Calculations on Mn5HgS2Te4 [P3m1, #156] with HISS (remark: not the ground state) yield a calculated band gap of 1.22 eV. With v2-sregTM, we obtain for Ga3BNP3 [Cm, #8] a calculated band gap of 0.00 eV. With LDA, we obtain for CdPb2As2 [R-3m, #166] (lattice parameters set to CdSn2As2 values) a calculated band gap of 0.00 eV. With HSE06, we obtain for Zn3Cd2In2S8 [F222, #22] a calculated band gap of 2.34 eV. With GAM, we obtain for CdInPSe [R3m, #160] a calculated band gap of 0.57 eV. With OFR2, we obtain for Ta2V3Mo [R-3m, #166] a calculated band gap of 0.00 eV. With HSE06, we obtain for lanthanum chromate(V) (LaCrO4) [I41/a, #88] (remark: doubtful) a calculated band gap of 2.03 eV. With PBEsol, we obtain for vanadium aluminium carbide MAX phase [P63/mmc, #194] (uniaxial [11-20] strain of -3%, laterally clamped) a calculated band gap of 0.00 eV. In experiments on unstrained V2AlC (MAX phase, P63/mmc), the band gap is 0 eV (a metal, no gap). Calculations on Ti2HfNbRu4 [P4/mmm, #123] with HSEsol+SOC yield a calculated band gap of 0.00 eV. Calculations on ScPdCdZn [F-43m, #216] with HSE06 yield a calculated band gap of 0.00 eV. Calculations on Sr3Ca3CoCu2Al3 [Cm, #8] (at 0.5 GPa) with HSE06 yield a calculated band gap of 0.00 eV. Calculations on cubic potassium tantalum oxide (uniaxial [111] strain of +2%, laterally clamped) with DD-r²SCANH yield a calculated band gap of 4.09 eV. In experiments on unstrained KTaO3 (perovskite, Pm-3m), the band gap is 3.6 eV.